Within HSE06, Cl on O's site next to Y on Al's site in α-Al2O3 in R-3c (in its lowest form at each charge) (remark: not checked against measurements) is found to have a lowest principal value of the elastic dipole tensor for q = +1, E_F = E_VBM (positive = expansive) of 27.3 eV, an intermediate principal value of the force dipole tensor (elastic dipole, positive for dilation of the crystal) in the +1 charge state, E_F at the valence band top of 39.5 eV and a highest principal component of the elastic dipole tensor, P_max (charge state +1, Fermi level at the valence band maximum, positive for expansion of the host) of 44.6 eV.
Within HSE06, Fe substituting for Ga next to P substituting for N (FeGa–PN) in GaN (in its lowest form at each charge) (remark: not checked against measurements) is found to have a lowest principal value of the elastic dipole tensor for q = +1, E_F = E_VBM (positive = expansive) of 8.3 eV, an intermediate principal value of the force dipole tensor (elastic dipole, positive for dilation of the crystal) in the +1 charge state, E_F at the valence band top of 20.5 eV and a highest principal component of the elastic dipole tensor, P_max (charge state +1, Fermi level at the valence band maximum, positive for expansion of the host) of 20.5 eV.
Within HSEsol, Pd substituting for Zn (PdZn) in ZnO (in its lowest form at each charge) (remark: not checked against measurements) is found to have a lowest principal value of the elastic dipole tensor for q = +1, E_F = E_VBM (positive = expansive) of 5.5 eV, an intermediate principal value of the force dipole tensor (elastic dipole, positive for dilation of the crystal) in the +1 charge state, E_F at the valence band top of 7.0 eV and a highest principal component of the elastic dipole tensor, P_max (charge state +1, Fermi level at the valence band maximum, positive for expansion of the host) of 7.0 eV.
Within r²SCAN, N on As's site next to a vacancy of Ga in zinc-blende GaAs in F-43m (in its lowest form at each charge) (remark: the spin is unsure) is found to have a lowest principal value of the elastic dipole tensor for q = -1, E_F = E_VBM (positive = expansive) of -19.1 eV, an intermediate principal value of the force dipole tensor (elastic dipole, positive for dilation of the crystal) in the -1 charge state, E_F at the valence band top of -19.1 eV and a highest principal component of the elastic dipole tensor, P_max (charge state -1, Fermi level at the valence band maximum, positive for expansion of the host) of -4.1 eV.
Sc substituting for Mg next to a H interstitial defect (Sc_{Mg}–H_{i}) in MgO (in its lowest form at each charge) was studied in r²SCAN (remark: the pair may not be bound; not checked against measurements), where its lowest principal value of the elastic dipole tensor for q = +2, E_F = E_VBM (positive = expansive) equals 8.1 eV, its intermediate principal value of the force dipole tensor (elastic dipole, positive for dilation of the crystal) in the +2 charge state, E_F at the valence band top equals 13.5 eV and its highest principal component of the elastic dipole tensor, P_max (charge state +2, Fermi level at the valence band maximum, positive for expansion of the host) equals 13.5 eV.
Within HSE06, Cr on Sn's site in rutile SnO2 in P42/mnm (in its lowest form at each charge) (remark: the supercell may bias an open shell's anisotropy; not checked against measurements) is found to have a lowest principal value of the elastic dipole tensor for q = -1, E_F = E_VBM (positive = expansive) of -7.1 eV, an intermediate principal value of the force dipole tensor (elastic dipole, positive for dilation of the crystal) in the -1 charge state, E_F at the valence band top of -5.6 eV and a highest principal component of the elastic dipole tensor, P_max (charge state -1, Fermi level at the valence band maximum, positive for expansion of the host) of -3.6 eV.
Si substituting for Hf next to Si substituting for Hf (SiHf–SiHf) in ZrHfO4 in Pc (an ordered alloy, in its lowest form at each charge) was studied in DD-r²SCAN (remark: not checked against measurements), where its minimum principal component of the elastic dipole tensor for q = 0 (positive = expansive) equals -29.3 eV, its second-largest principal component of the elastic dipole tensor for charge state 0 (positive if the defect expands the lattice) equals -15.9 eV and its maximum eigenvalue of the elastic dipole tensor P_ij for q = 0 (positive = expansive) equals 6.9 eV.
Within PBEsol, the Mg–vacancy pair (MgNb–VNb) in Nb (in the lowest form on its migration path) (remark: a rival form or path lies close; this method missed its lab check) is found to have an algebraically smallest eigenvalue of P_ij, the elastic dipole tensor (positive if the crystal expands) of -9.5 eV, a P_2, elastic dipole tensor eigenvalue with P_1 ≤ P_2 ≤ P_3 (positive for expansion) of -5.0 eV and a largest eigenvalue of the defect force-dipole tensor (positive when the defect expands the lattice) of -5.0 eV.
Within DD-r²SCAN, N on O's site next to Nb on Zr's site in monoclinic ZrO2 in P21/c (in its lowest form at each charge) (remark: the supercell may bias an open shell's anisotropy; not checked against measurements) is found to have a lowest principal value of the elastic dipole tensor for q = -1, E_F = E_VBM (positive = expansive) of -1.8 eV, an intermediate principal value of the force dipole tensor (elastic dipole, positive for dilation of the crystal) in the -1 charge state, E_F at the valence band top of 0.1 eV and a highest principal component of the elastic dipole tensor, P_max (charge state -1, Fermi level at the valence band maximum, positive for expansion of the host) of 3.7 eV.
Al substituting for Si next to B substituting for C (AlSi–BC) in 4H-SiC (in its lowest form at each charge) was studied in HSE06 (remark: not checked against measurements), where its lowest principal value of the elastic dipole tensor for q = -1, E_F = E_VBM (positive = expansive) equals 5.6 eV, its intermediate principal value of the force dipole tensor (elastic dipole, positive for dilation of the crystal) in the -1 charge state, E_F at the valence band top equals 13.2 eV and its highest principal component of the elastic dipole tensor, P_max (charge state -1, Fermi level at the valence band maximum, positive for expansion of the host) equals 17.5 eV.
Substitutional Au next to a Li interstitial defect (Au_{Si}–Li_{i}) in Si (in its lowest form at each charge) was studied in DD-r²SCAN (remark: the spin is unsure), where its lowest principal value of the elastic dipole tensor for q = +1, E_F = E_VBM (positive = expansive) equals 5.7 eV, its intermediate principal value of the force dipole tensor (elastic dipole, positive for dilation of the crystal) in the +1 charge state, E_F at the valence band top equals 5.7 eV and its highest principal component of the elastic dipole tensor, P_max (charge state +1, Fermi level at the valence band maximum, positive for expansion of the host) equals 6.3 eV.
Within HSE06, Sc substituting for Ga next to a vacant Ga site (ScGa–VGa) in GaP (in the lowest form on its migration path) (remark: a rival form or path lies close; not checked against measurements) is found to have a lowest principal value of the elastic dipole tensor for q = -3, E_F = E_VBM (positive = expansive) of -2.5 eV, an intermediate principal value of the force dipole tensor (elastic dipole, positive for dilation of the crystal) in the -3 charge state, E_F at the valence band top of 0.1 eV and a highest principal component of the elastic dipole tensor, P_max (charge state -3, Fermi level at the valence band maximum, positive for expansion of the host) of 0.3 eV.
Within HSE06, Zr on Si's site next to interstitial F in alpha-quartz SiO2 in P3221 (in its lowest form at each charge) (remark: the supercell may bias an open shell's anisotropy; not checked against measurements) is found to have a minimum principal component of the elastic dipole tensor for q = 0 (positive = expansive) of -0.6 eV, a second-largest principal component of the elastic dipole tensor for charge state 0 (positive if the defect expands the lattice) of 6.9 eV and a maximum eigenvalue of the elastic dipole tensor P_ij for q = 0 (positive = expansive) of 10.5 eV.
Ca on Ga's site next to interstitial Li in beta-Ga2O3 in C2/m (in its lowest form at each charge) was studied in HSEsol (remark: the supercell may bias an open shell's anisotropy; not checked against measurements), where its lowest principal value of the elastic dipole tensor for q = +1, E_F = E_VBM (positive = expansive) equals 9.4 eV, its intermediate principal value of the force dipole tensor (elastic dipole, positive for dilation of the crystal) in the +1 charge state, E_F at the valence band top equals 21.7 eV and its highest principal component of the elastic dipole tensor, P_max (charge state +1, Fermi level at the valence band maximum, positive for expansion of the host) equals 24.4 eV.
Within DD-r²SCAN, Ge substituting for Y next to Si substituting for Y (GeY–SiY) in cubic Y2O3 (in its lowest form at each charge) (remark: not checked against measurements) is found to have a minimum principal component of the elastic dipole tensor for q = 0 (positive = expansive) of -13.6 eV, a second-largest principal component of the elastic dipole tensor for charge state 0 (positive if the defect expands the lattice) of -6.9 eV and a maximum eigenvalue of the elastic dipole tensor P_ij for q = 0 (positive = expansive) of -6.1 eV.
Nb substituting for Hf next to a vacant O site (NbHf–VO) in monoclinic HfO2 in P2_1/c (in its lowest form at each charge) was studied in HSE06 (remark: the supercell may bias an open shell's anisotropy; not checked against measurements), where its minimum principal component of the elastic dipole tensor for q = 0 (positive = expansive) equals -5.7 eV, its second-largest principal component of the elastic dipole tensor for charge state 0 (positive if the defect expands the lattice) equals -3.5 eV and its maximum eigenvalue of the elastic dipole tensor P_ij for q = 0 (positive = expansive) equals -2.7 eV.